With r²SCAN, we obtain for cesium potassium palladium silicide (CsKPdSi$_2$) (space group P$\bar{6}$m2, No. 187) (remark: without LO-TO splitting) a highest optical phonon frequency at Γ of 658 1/cm. With HSE, we obtain for Ga$_4$P$_2$AsSb (space group P3m1, No. 156) a calculated E$_g$^dir of 0.293 eV. With GGA-PBEsol, we obtain for LiSr$_2$O$_2$Br (space group R$\bar{3}$m, No. 166) an average electron effective mass of 0.44 mₑ. With HSE, we obtain for potassium sodium zinc fluoride (K$_2$NaZnF$_6$) (space group Fm$\bar{3}$m, No. 225) a softest optical mode frequency at q = 0 (negative if unstable) of -298.6 1/cm. With PET-MAD-S 1.6 (machine-learned potential), we obtain for half-Heusler PtTiGe (space group F$\bar{4}$3m, No. 216) a volume of 17.5 Å3/atom. With HSE, we obtain for MnPt4 (space group I4/m) (remark: not the ground state) a transverse elastic wave velocity in the polycrystal of 2.105 km/s and a Debye temperature Θ$_D$ from the average sound velocity of 283.7 K. With AM05, we obtain for aluminum niobium oxide (AlNbO$_4$) (space group F$\bar{4}$3m, No. 216) a low-frequency dielectric constant of 3.8. Experiment gives AlNbO4 (C2/m) a static permittivity of 12 (ceramic, microwave frequency). With PBEsol+D3(BJ), we obtain for GaAl3P2Bi2 (space group R3m) (-0.75% biaxial strain in the (0001) plane) a calculated energy gap of 0.00 eV.